Computed values

ML MoS2, one impact of a neutral 25 eV H atom, incident along the normal, on a line that passes 1.44 Å from S at the top and 1.89 Å from S at the top, slab at 0 K by r²SCAN molecular dynamics (remark: not checked against measurements; the error in the total energy is over a tenth of the energy lost; one trajectory, not a mean) → kinetic energy of the transmitted H 24.94 eV, share of its energy that the transmitted H keeps 99.7 %